Calculated properties

compound, symmetry, theory, result
RbVO3, Pbcm, DFT-r2SCAN, self-trapping energy of the hole polaron 0.67 eV; separation between the STH level and the top of the valence band 1.62 eV
CsOH, Pnma, DFT-r2SCAN, self-trapping energy of the hole polaron 0.90 eV; separation between the STH level and the top of the valence band 2.36 eV
SiPoO4, I41/amd, DFT-r2SCAN, self-trapping energy of the hole polaron 0.34 eV; separation between the STH level and the top of the valence band 1.96 eV
periclase (MgO), -, DFT-r2SCAN, self-trapping energy of the hole polaron 0.33 eV; separation between the STH level and the top of the valence band 1.12 eV
ordered Cs0.5Li0.5Cl, P4/nmm, DFT-r2SCAN, self-trapping energy of the hole polaron 1.33 eV; separation between the STH level and the top of the valence band 3.46 eV
PbF2, Fm-3m, DFT-r2SCAN, self-trapping energy of the hole polaron 1.37 eV; separation between the STH level and the top of the valence band 2.99 eV
olivine-type LiScSiO4, -, DFT-r2SCAN, self-trapping energy of the hole polaron 0.81 eV; separation between the STH level and the top of the valence band 2.14 eV
Na5C2H3Cl5, P2/m, r²SCAN+rVV10, self-trapping energy of the hole polaron 0.46 eV; separation between the STH level and the top of the valence band 1.26 eV
trirutile Al2TeO6, -, r²SCAN+rVV10, self-trapping energy of the hole polaron 0.02 eV; separation between the STH level and the top of the valence band 0.75 eV
K2CdGeO4, I-4, DFT-r2SCAN, self-trapping energy of the hole polaron 0.78 eV; separation between the STH level and the top of the valence band 1.88 eV
Be2P2O7, Pmn21, DFT-r2SCAN, self-trapping energy of the hole polaron 1.16 eV; separation between the STH level and the top of the valence band 2.69 eV
orthorhombic NaTaO3, Pnma, DFT-r2SCAN, self-trapping energy of the hole polaron 0.58 eV; separation between the STH level and the top of the valence band 1.81 eV
pyrochlore Sc2Si2O7, Fd-3m, DFT-r2SCAN, self-trapping energy of the hole polaron 0.55 eV; separation between the STH level and the top of the valence band 1.61 eV
CaSbO2I, Cmcm, DFT-r2SCAN, self-trapping energy of the hole polaron 0.11 eV; separation between the STH level and the top of the valence band 0.60 eV
CaTiF6, R-3, DFT-r2SCAN, self-trapping energy of the hole polaron 1.97 eV; separation between the STH level and the top of the valence band 4.51 eV; hole polaron migration barrier 0.55 eV
Cs2SbF5, Cmcm, DFT-r2SCAN, self-trapping energy of the hole polaron 1.41 eV; separation between the STH level and the top of the valence band 3.04 eV
K2SnTeO6, R3, DFT-r2SCAN, self-trapping energy of the hole polaron 1.03 eV; separation between the STH level and the top of the valence band 2.64 eV
Rb2LiAlCl6, Fm-3m, r²SCAN+rVV10, self-trapping energy of the hole polaron 0.70 eV; separation between the STH level and the top of the valence band 2.33 eV
BiCl3, Pnma, r²SCAN+rVV10, self-trapping energy of the hole polaron 0.83 eV; separation between the STH level and the top of the valence band 2.53 eV
sillimanite (Al2SiO5), -, DFT-r2SCAN, self-trapping energy of the hole polaron 1.07 eV; separation between the STH level and the top of the valence band 2.77 eV
double perovskite Sr2CaTeO6, -, DFT-r2SCAN, self-trapping energy of the hole polaron 0.75 eV; separation between the STH level and the top of the valence band 2.19 eV
O-form P2O5, -, DFT-r2SCAN, self-trapping energy of the hole polaron 1.31 eV; separation between the STH level and the top of the valence band 2.98 eV
Na2ZrTeO6, P21/c, DFT-r2SCAN, self-trapping energy of the hole polaron 0.62 eV; separation between the STH level and the top of the valence band 1.87 eV
Li5AlO4, Pmmn, DFT-r2SCAN, self-trapping energy of the hole polaron 0.93 eV; separation between the STH level and the top of the valence band 2.34 eV
zircon-type YVO4, -, r²SCAN+rVV10, self-trapping energy of the hole polaron 0.34 eV; separation between the STH level and the top of the valence band 0.95 eV
RbTa(BO3)2, R-3m, DFT-r2SCAN, self-trapping energy of the hole polaron 0.41 eV; separation between the STH level and the top of the valence band 1.69 eV
RbAu(IO3)4, C2, DFT-r2SCAN, self-trapping energy of the hole polaron 0.72 eV; separation between the STH level and the top of the valence band 2.09 eV
SrHgO2, R-3m, DFT-r2SCAN, self-trapping energy of the hole polaron 0.20 eV; separation between the STH level and the top of the valence band 0.84 eV
ordered CsI0.25Cl0.75, Im-3m, r²SCAN+rVV10, self-trapping energy of the hole polaron 0.75 eV; separation between the STH level and the top of the valence band 2.53 eV
rhombohedral LaOF, R-3m, r²SCAN+rVV10, self-trapping energy of the hole polaron 0.58 eV; separation between the STH level and the top of the valence band 1.99 eV; hole polaron migration barrier 0.11 eV
RbSrCl3, Pnma, r²SCAN+rVV10, self-trapping energy of the hole polaron 1.19 eV; separation between the STH level and the top of the valence band 3.19 eV; hole polaron migration barrier 0.26 eV
BePtF6, R-3, DFT-r2SCAN, self-trapping energy of the hole polaron 0.93 eV; separation between the STH level and the top of the valence band 2.09 eV